Computed values

PBE+D3 run on trigonal Ga2NAs (P3m1, no. 156) finished: electronic density of states near the Fermi level (within about 0.4 eV) = 0.114 states/eV per atom
PBE+D3 run on rhombohedral ordered CdS0.5Se0.5 (R-3m, no. 166) finished: electronic density of states near the Fermi level (within about 0.4 eV) = 0.108 states/eV per atom